Simulation summary

When NbZrCN (R3m) (at 10 GPa) is calculated with LAK, the density of electronic states g(E) within roughly 0.2 eV on either side of the Fermi level is 0.307 states/eV per atom and the mean Fermi velocity ⟨vF⟩ is 7.017 10⁵ m/s. When ZrTaSi2 (Pmm2, No. 25) is calculated with PBE (remark: doubtful: the average over energy may be far from the value at the Fermi level itself, and can even change the other way), the density of electronic states g(E) within roughly 0.2 eV on either side of the Fermi level is 0.541 states/eV per atom. When a two-dimensional (2D) nanosheet of germanium (Ge) is calculated with PBE+D3(BJ), the density of electronic states g(E) within roughly 0.2 eV on either side of the Fermi level is 0.166 states/eV per atom and the in-plane ⟨Y2D⟩ is 51.58 N/m. When Lu8Te (P-62m, No. 189) (uniaxial [11-20] strain of -3%, laterally clamped) is calculated with r2SCAN, the density of electronic states g(E) within roughly 0.2 eV on either side of the Fermi level is 0.836 states/eV per atom, the strain-induced change in total energy is 8.484 meV atom⁻¹ and the uniaxial stress σ (positive in tension) is -3.263 GPa. When MgGe2WO5 (P3m1, No. 156) (external pressure of 0.5 GPa) is calculated with rVV10 (remark: doubtful), the density of electronic states g(E) within roughly 0.2 eV on either side of the Fermi level is 0.321 states/eV per atom. We ran LDA on MoSiC2 (P3m1, No. 156) ([0001] axis strained uniaxially by +3%) and found that its density of electronic states g(E) within roughly 0.2 eV on either side of the Fermi level is 0.291 states/eV per atom, its mean Fermi velocity ⟨vF⟩ is 3.869 10⁵ m/s, its strain-induced change in total energy is 11.97 meV atom⁻¹ and its uniaxial stress σ (positive in tension) is 11.80 GPa. We ran PW91 on HfCrFe2 (P4/mmm, No. 123) and found that its density of electronic states g(E) within roughly 0.2 eV on either side of the Fermi level is 1.086 states/eV per atom and its mean Fermi velocity ⟨vF⟩ is 2.117 10⁵ m/s. We ran PBEsol on LiInOTe (Pmm2, No. 25) ((001) in-plane biaxial strain of -0.75%) and found that its density of electronic states g(E) within roughly 0.2 eV on either side of the Fermi level is 0.267 states/eV per atom, its mean Fermi velocity ⟨vF⟩ is 4.646 10⁵ m/s, its strain-induced change in total energy is 0.374 meV atom⁻¹ and its average of the two in-plane principal stresses (tension taken as positive) is -0.269 GPa.